DFT results

HSE06 run on MgCuP (110) surface in F-43m, cubic, 6.1-Å-thick slab finished: theoretical band gap = 0.86 eV